| compound | symmetry | case | method | remark | result |
|---|---|---|---|---|---|
| double perovskite Cs2CuBiCl6 | Fm-3m | - | HSE | - | calculated E_g 2.22 eV |
| TaWMo2C4 | P3m1 | (0001)-plane biaxial strain: -1% | r²SCAN | - | DOS within ~0.2 eV of E_F 0.326 states/eV per atom; E(ε) − E(0) 5.417 meV per atom; average in-plane stress (σ_xx + σ_yy)/2 (tensile > 0) -8.177 GPa |
| MnPt3Ni4 | P4/mmm | (001)-plane biaxial strain: +0.5% | HSE | not the ground state | net spin moment 1.09 μB per atom |
| NbW2AlC2 | P63/mmc | - | sX-LDA | doubtful: the average over energy may be far from the value at the Fermi level itself, and can even change the other way | DOS within ~0.4 eV of E_F 0.452 states/eV per atom |